DFT results

At the r2SCAN meta-GGA level, HfZr3V4Ge4 (No. 107) shows a V/N of 16.7 Å³/atom.
According to r2SCAN+rVV10, Pt3Se4TeS (No. 8) has a V/N of 21.3 Å³/atom.
At the r2SCAN meta-GGA level, BeCuGaTe3 (Cm) shows a V/N of 25.7 Å³/atom.
At the DFT-LDA level, double perovskite MgLa2GeO6 (P = 15 GPa) shows a V/N of 10.6 Å³/atom.